We ran r2SCAN+D3(BJ) on triclinic WSBr$_4$ (No. 2) (same cell size and shape as WSCl$_4$) and found that its calculated min. direct gap is 1.465 eV.